Simulation summary

Crystal & Symmetry & Method & Remark & Formation energy referenced to the I4/mmm phases of Cs$_2$SeF$_2$Cl$_4$ and Cs$_2$SeF$_2$Br$_4$ [meV atom⁻¹] \\
\hline
Cs2SeF2BrCl3 & Fmm2 & r2SCAN+D3(BJ)-ATM & doubtful: the cell and its end members may not have kept one structure & 2.165 \\